HSEsol gives the (110) surface of Fe6CoPt2Ni intermetallic (P4mm) (7.7 Å film) a mean density of states in a window of roughly ±0.2 eV centred on E_F of 0.253 states/eV per atom, a DOS spin polarization near E_F of -22.83 % and a maximum local spin moment of 3.571 μ_B.

HSE03 predicts that a substitutional antimony impurity at the arsenic site (SbAs) (9-fold site) in strontium rhodium arsenide (SrRh6As4) (P-6m2) (1 in 12) has a mean density of states in a window of roughly ±0.4 eV centred on E_F of 0.388 states/eV per atom.

r²SCAN gives the ordered Mg0.5Zn0.5S(100) surface (Pmn21) (11.7 Å film) a valence band maximum below the vacuum level of 6.48 eV.

r²SCAN gives Mg2GaAl2 intermetallic (P2/m) a shortest interatomic distance of 2.660 Å.

GGA-PBEsol gives V5Mo3 intermetallic (P4/mmm) (remark: without LO-TO splitting) a highest Γ-point phonon frequency of 305 cm-1.

PET-OMat-S (machine-learned potential) gives Mn8Co intermetallic (I4/mmm) (remark: not the ground state) an elastic stiffness coefficient c44 of 138.2 GPa, a Poisson's ratio (Hill) of 0.175, a polycrystalline longitudinal sound velocity of 5.008 km/s, a polycrystalline transverse sound velocity of 3.144 km/s and a θ_D from elastic constants of 461.5 K.

GGA-PBEsol predicts that Zr3CoPtNiAl3 (P3) has a mean density of states in a window of roughly ±0.4 eV centred on E_F of 0.487 states/eV per atom.

HSE gives the (110) surface of potassium thallium selenide (KTlSe3) (Cmc21) (18.0 Å film) a computed minimum direct band gap of 1.565 eV.

GGA-PBEsol predicts that MnPt3Cu intermetallic (Cmcm) (remark: not the ground state) has a mean density of states in a window of roughly ±0.2 eV centred on E_F of 0.800 states/eV per atom, a DOS spin polarization near E_F of 43.97 %, a G_Hill of 85.05 GPa, a Hill Young's modulus E_H of 226.5 GPa, a maximum local spin moment of 3.398 μ_B and a Poisson's ratio (Hill) of 0.332.

HSE predicts that a neutral palladium-on-silver antisite defect (PdAg) (13-fold site) in Pd2Ag7 intermetallic (P-62m) (27-atom cell) has a mean density of states in a window of roughly ±0.4 eV centred on E_F of 0.217 states/eV per atom.

PBEsol+SOC gives ordered Sr0.5Ca0.5Pt4B (P6/mmm) a mean density of states in a window of roughly ±0.4 eV centred on E_F of 0.518 states/eV per atom.

LDA gives a (001) film of ZrIr4Sn6 (about 10 Å thick (on the ordered crystal's own axes)) an electron work function of 4.63 eV.